Simulation summary

compound & system & theory & remark & mean Cl-Ge ICOHP for added chlorine bonded to 1 Ge [eV] & mean ICOBI per Cl–Ge bond, added Cl with 1 Ge neighbors \\
\hline
Ge(100)-(2×1), with one H on each dimer atom, after adsorbing 1.6 HCl per nm² & 1.28 nm² cell & r²SCAN+rVV10 & a rebuilt layer, which a real surface needn't reach; from a provisional projection & -6.05 & 0.85 \\